Simulation summary

Calculations on initially bare ZrN(100) after substitution of 4.8 N/nm² by O (0.84 nm² cell) with r2SCAN+rVV10 yield an E_vac − E_F of 2.67 eV and a work function change relative to the unmodified surface of 0.38 eV.